Simulation summary

Calculations on Cr2MoF8 (chromium molybdenum fluoride) [C2/m, no. 12] with r2SCAN+U yield a Mo quadrupolar coupling constant C_Q (absolute value) of 1.71 MHz and a highest-frequency Mo NQR line of 0.479 MHz. With r²SCAN, we obtain for VFe14Ge (vanadium iron germanide) [Cmmm, no. 65] a Ge quadrupolar coupling constant C_Q (absolute value) of 8.08 MHz and a highest-frequency Ge NQR line of 1.33 MHz. Calculations on GeLuRbS3 [P21/m, no. 11] with r2SCAN+rVV10 yield a Lu quadrupolar coupling constant C_Q (absolute value) of 184 MHz, a highest-frequency Lu NQR line of 38.6 MHz, a principal EFG component V_zz at the Ge site of -9.62 ×10²¹ V/m², an electric field gradient asymmetry η at the germanium nucleus of 0.23, a Ge quadrupolar coupling constant C_Q (absolute value) of 45.6 MHz and a highest-frequency Ge NQR line of 7.56 MHz. Calculations on VRuRh intermetallic [P63/mmc, no. 194] with r²SCAN yield a Ru quadrupolar coupling constant C_Q (absolute value) of 11.4 MHz, a highest-frequency Ru NQR line of 3.43 MHz, a principal EFG component V_zz at the Rh site of 7.94 ×10²¹ V/m² and an electric field gradient asymmetry η at the rhodium nucleus of 0.00. With r²SCAN, we obtain for LaNiPtAl2 intermetallic [P4/nmm, no. 129] a Ni quadrupolar coupling constant C_Q (absolute value) of 14.6 MHz and a highest-frequency Ni NQR line of 7.29 MHz. With r²SCAN, we obtain for NbPd2Ag intermetallic [P4/mmm, no. 123] a Pd quadrupolar coupling constant C_Q (absolute value) of 15.3 MHz, a highest-frequency Pd NQR line of 4.60 MHz, a principal EFG component V_zz at the Ag site of 0.66 ×10²¹ V/m² and an electric field gradient asymmetry η at the silver nucleus of 0.00. With r2SCAN+rVV10, we obtain for BrSSc [Pmmn, no. 59] a S quadrupolar coupling constant C_Q (absolute value) of 2.07 MHz, a highest-frequency S NQR line of 1.10 MHz, a principal EFG component V_zz at the Br site of -10.7 ×10²¹ V/m², an electric field gradient asymmetry η at the bromine nucleus of 0.21, a Br quadrupolar coupling constant C_Q (absolute value) of 79.9 MHz and a highest-frequency Br NQR line of 40.2 MHz. With r²SCAN, we obtain for B2CaLaPd2Pt6 [P6/mmm, no. 191] a La quadrupolar coupling constant C_Q (absolute value) of 71.7 MHz, a highest-frequency La NQR line of 15.4 MHz, a principal EFG component V_zz at the Pd site of -5.25 ×10²¹ V/m², an electric field gradient asymmetry η at the palladium nucleus of 0.00, a Pd quadrupolar coupling constant C_Q (absolute value) of 83.9 MHz and a highest-frequency Pd NQR line of 25.2 MHz. Calculations on VMo2Cr3 [Cmmm] with r²SCAN yield a Mo quadrupolar coupling constant C_Q (absolute value) of 0.048 MHz and a highest-frequency Mo NQR line of 0.013 MHz. With r2SCAN+rVV10, we obtain for KCaLaCl6 [P-31c] a Ca quadrupolar coupling constant C_Q (absolute value) of 0.393 MHz, a highest-frequency Ca NQR line of 0.084 MHz, a principal EFG component V_zz at the La site of 4.51 ×10²¹ V/m², an electric field gradient asymmetry η at the lanthanum nucleus of 0.00, a La quadrupolar coupling constant C_Q (absolute value) of 22.5 MHz and a highest-frequency La NQR line of 4.81 MHz. Calculations on Rb2KH3 [Immm] with r2SCAN+rVV10 yield a K quadrupolar coupling constant C_Q (absolute value) of 1.01 MHz and a highest-frequency K NQR line of 0.550 MHz. Calculations on BaSrBi2O6 (barium strontium bismuth oxide) [P21, no. 4] with r²SCAN yield a Sr quadrupolar coupling constant C_Q (absolute value) of 35.6 MHz and a highest-frequency Sr NQR line of 5.93 MHz. Calculations on IK2Na2O6 [C2/m, no. 12] with r²SCAN yield a Na quadrupolar coupling constant C_Q (absolute value) of 3.69 MHz, a highest-frequency Na NQR line of 1.85 MHz, a principal EFG component V_zz at the I site of -7.74 ×10²¹ V/m², an electric field gradient asymmetry η at the iodine nucleus of 0.10, an I quadrupolar coupling constant C_Q (absolute value) of 129 MHz and a highest-frequency I NQR line of 38.6 MHz. Calculations on VMo2Cr intermetallic [P4/mmm, no. 123] with r²SCAN yield a Mo quadrupolar coupling constant C_Q (absolute value) of 0.701 MHz, a highest-frequency Mo NQR line of 0.198 MHz, a principal EFG component V_zz at the Cr site of 0.74 ×10²¹ V/m², an electric field gradient asymmetry η at the chromium nucleus of 0.00, a Cr quadrupolar coupling constant C_Q (absolute value) of 2.69 MHz and a highest-frequency Cr NQR line of 1.34 MHz. Calculations on Co2HfGe [Cmcm] with r²SCAN yield a Hf quadrupolar coupling constant C_Q (absolute value) of 1168 MHz, a highest-frequency Hf NQR line of 249 MHz, a principal EFG component V_zz at the Ge site of 7.46 ×10²¹ V/m², an electric field gradient asymmetry η at the germanium nucleus of 0.03, a Ge quadrupolar coupling constant C_Q (absolute value) of 35.3 MHz and a highest-frequency Ge NQR line of 5.89 MHz. Calculations on La2MgNi4Ge3 (lanthanum magnesium nickel germanide) [P-4m2, no. 115] with r²SCAN yield a Mg quadrupolar coupling constant C_Q (absolute value) of 4.63 MHz and a highest-frequency Mg NQR line of 1.39 MHz. Calculations on LaBi2RuO8 (lanthanum bismuth ruthenium oxide) [Cmmm, no. 65] with r²SCAN yield a Bi quadrupolar coupling constant C_Q (absolute value) of 313 MHz, a highest-frequency Bi NQR line of 50.3 MHz, a principal EFG component V_zz at the Ru site of 9.74 ×10²¹ V/m², an electric field gradient asymmetry η at the ruthenium nucleus of 0.25, a Ru quadrupolar coupling constant C_Q (absolute value) of 108 MHz and a highest-frequency Ru NQR line of 32.1 MHz. With r²SCAN, we obtain for Ba2Pd4Sn3Sb (barium palladium tin antimonide) [P-4m2, no. 115] a Sb quadrupolar coupling constant C_Q (absolute value) of 264 MHz and a highest-frequency Sb NQR line of 79.3 MHz. Calculations on SrCoIrO6 [P312] with r2SCAN+U yield a Co quadrupolar coupling constant C_Q (absolute value) of 18.5 MHz, a highest-frequency Co NQR line of 3.91 MHz, a principal EFG component V_zz at the O site of -5.73 ×10²¹ V/m², an electric field gradient asymmetry η at the oxygen nucleus of 0.95, an O quadrupolar coupling constant C_Q (absolute value) of 3.55 MHz and a highest-frequency O NQR line of 0.946 MHz. Calculations on ScRuIn2 intermetallic [Cmcm, no. 63] with r²SCAN yield a Ru quadrupolar coupling constant C_Q (absolute value) of 88.9 MHz, a highest-frequency Ru NQR line of 26.5 MHz, a principal EFG component V_zz at the In site of -13.7 ×10²¹ V/m², an electric field gradient asymmetry η at the indium nucleus of 0.03, an In quadrupolar coupling constant C_Q (absolute value) of 255 MHz and a highest-frequency In NQR line of 42.6 MHz. With r2SCAN+rVV10, we obtain for Cs2CaCl4 (cesium calcium chloride) [I4/mmm, no. 139] a Ca quadrupolar coupling constant C_Q (absolute value) of 0.376 MHz and a highest-frequency Ca NQR line of 0.081 MHz. Calculations on CrVS4 (chromium vanadium sulfide) [C2, no. 5] with r2SCAN+rVV10 yield a V quadrupolar coupling constant C_Q (absolute value) of 4.34 MHz and a highest-frequency V NQR line of 0.886 MHz. With r²SCAN, we obtain for VNiRuIr intermetallic [Pmmm, no. 47] a Ni quadrupolar coupling constant C_Q (absolute value) of 2.80 MHz, a highest-frequency Ni NQR line of 1.45 MHz, a principal EFG component V_zz at the Ru site of 5.71 ×10²¹ V/m², an electric field gradient asymmetry η at the ruthenium nucleus of 0.39, a Ru quadrupolar coupling constant C_Q (absolute value) of 63.5 MHz and a highest-frequency Ru NQR line of 18.5 MHz. With r²SCAN, we obtain for Sr2CoRh2 intermetallic [Immm, no. 71] a Co quadrupolar coupling constant C_Q (absolute value) of 6.45 MHz, a highest-frequency Co NQR line of 1.28 MHz, a principal EFG component V_zz at the Rh site of -5.93 ×10²¹ V/m² and an electric field gradient asymmetry η at the rhodium nucleus of 0.42.